crystal  space group  case  theory  remark  result
H(ads) on Mo(110) precovered with C5H5 at 1.7 groups/nm²  -  1.75 nm² cell  RPBE//rev-vdW-DF2  the same calculation in rev-vdW-DF2 missed its lab check on clean surfaces  E_f [reference species: H2(g)] -0.47 eV
clean TiN(100)  -  reaction MoF6 → MoF5* + F* at a full inhibitor layer of acetic acid (bound by AcOH → C2H3O2* + ½ H2; 5.6 per nm²), 1.78 nm² cell  r2SCAN+rVV10  not checked against measurements; other bonds change too; the inhibitors move aside, over an unknown barrier  energy of the adsorbed products relative to the separated reactants -1.79 eV
hydroxylated alpha-Al2O3 (0001) carrying 15.3 × 10¹⁴ bridging OH/cm²  -  band of the O-H stretch of hydrogen-bonded OH bonded to two Al (the higher in wavenumber of 2 such; one mode per cell) at the reacting site after the step O-H* + SiMe3(NMe2) → O-SiMe3* + HNMe2, 1.4 nm² cell  DFT-PBEsol  not checked against measurements; the product may have lower forms; rough, from few k-points  absolute IR intensity A per cell (E ∥ surface, both directions summed) 760 km/mol
amorphous In-Ga-Zn oxide (In:Ga:Zn = 5:1:6)  -  O atom (bonded to 2 In and 1 Zn; to 2 In and 2 Zn without the defect; 2.16 Å from the defect) at an O vacancy (charge +2; the missing O was bonded to 1 In, 1 Ga and 1 Zn; nearest metals Zn at 2.4 Å, Ga at 2.7 Å, In at 2.8 Å, Zn at 3.2 Å and Zn at 3.3 Å)  DFT-r2SCAN  such values missed their lab check; a learned potential made the glass  ¹⁷O quadrupolar coupling constant C_Q 4.45 MHz; asymmetry ηQ of the quadrupole coupling tensor 0.65
amorphous multicomponent oxide with In, Ga and Zn cations in a mole ratio of 10:1:1  -  Ga atom (bonded to 5 O; 3.41 Å from the defect) at interstitial H (charge -1; as H on metal; nearest metals In at 2.0 Å, In at 2.0 Å, In at 2.5 Å, In at 3.0 Å and Zn at 3.1 Å)  DFT-r2SCAN  such values missed their lab check; a learned potential made the glass; usually not the lowest form at this charge  C_Q (e²qQ/h) of ⁷¹Ga 12.1 MHz; asymmetry ηQ of the quadrupole coupling tensor 0.28
bare Ru(0001)  -  Mo atom (in ClMoO2; bonded to 2 O and Cl, and to Ru of the surface) of the adsorbed product of the step MoO2Cl2 → MoO2Cl* + Cl*, coverage 0.99 per nm²  r2SCAN on r2SCAN+rVV10 geometries  the product may have lower forms  Mo Bader charge (ground state) 1.84 e; atoms-in-molecules (AIM) charge on Mo with the core vacancy present and its charge counted 1.40 e; gain in QTAIM electron population of the adsorbate due to the core hole (exaggerates the charge transfer) 1.17
2×1-reconstructed Si(100) with both atoms of each dimer terminated by one H apiece  -  inhibitor layer of butylphosphonic acid (bound by BuPO3H2 + H* → PC4H10O3* + H2), 1.18 nm² cell  HSE06-D3(BJ)//r2SCAN+rVV10  r2SCAN+rVV10 missed its lab check on layers' densities and losses; this layer may not form  saturated surface coverage, with filling stopped when sites run out or the energy gain per further molecule is more than 0.5 eV below that of the first 5.1 molecules per nm²
a single Ir adatom at a close-packed step of Cu(100)  -  -  transition-state theory on PBEsol with r2SCAN+rVV10's prefactor  the same calculation in r2SCAN+rVV10 missed its lab check on barriers; the adatom is metastable, as it's lower once it enters or rearranges the surface; the prefactor is assumed, and may be tenfold off  frequency per pathway of exchange descent at the step edge at 25 °C 40000 s⁻¹; frequency per pathway of exchange descent at the step edge at 100 °C 1.5e+06 s⁻¹; frequency per pathway of exchange descent at the step edge at 250 °C 9.7e+07 s⁻¹; frequency per pathway of exchange descent at the step edge at 400 °C 9.7e+08 s⁻¹
LaCo2B2  I4/mmm  r2SCAN structure  HSE06 + Boltzmann transport with a constant mean free path  the same calculation in r2SCAN missed its lab check  ordinary low-field Hall coefficient RH for B ∥ a at 295 K (negative for electrons) 1.41 ×10⁻¹⁰ m³/C; ordinary Hall coefficient R0 in the low-field limit (T = 295 K, H ∥ c, negative for electrons) 4.81 ×10⁻¹⁰ m³/C; low-field ordinary Hall constant at 295 K, averaged over field directions (positive if hole-like) 2.54 ×10⁻¹⁰ m³/C
a vacancy of Si in free-standing monolayer WSi2N4  -  -  r2SCAN+rVV10  a shallow level, mostly set by the cell's size; depends on the cell's size; such values missed their lab check  charge-state transition level (−/0) referenced to the VBM 0.11 eV; charge-state transition level (−/0) under the CBM 2.13 eV; (0/-1) transition level referenced to vacuum -5.11 eV
amorphous In-Ga-Zn oxide (In:Ga:Zn = 2:1:1)  -  In atom (with a share of the trapped electrons; neighbours O at 2.14, 2.28 and 2.31 Å; nearest metal In at 3.00 Å; 2.92 Å from the defect) at an O vacancy holding one H (charge -1; as H on metal; the missing O was bonded to 4 In; nearest metals In at 1.9 Å, In at 2.4 Å, In at 2.7 Å, In at 2.9 Å and In at 3.5 Å)  LAK on r2SCAN geometries  such values missed their lab check, which had only other elements; a learned potential made the glass; it may ionize in a larger cell; metals trap two of the electrons, and in HSE06 such forms are almost never as stable as charge +1  ¹¹⁵In quadrupolar coupling constant C_Q -287 MHz; asymmetry ηQ of the quadrupole coupling tensor 0.82
amorphous gallium-zinc oxide (1:5 Ga:Zn)  -  Zn atom (bonded to 4 O; 3.90 Å from the defect) at an O vacancy (charge +2; the missing O was bonded to 4 Zn; nearest metals Zn at 2.4 Å, Zn at 2.5 Å, Zn at 2.5 Å, Zn at 2.7 Å and Zn at 3.6 Å)  DFT-r2SCAN  such values missed their lab check; a learned potential made the glass; the sign means little, as η is near 1  electric quadrupole interaction constant C_Q(⁶⁷Zn) 37.9 MHz; asymmetry ηQ of the quadrupole coupling tensor 0.92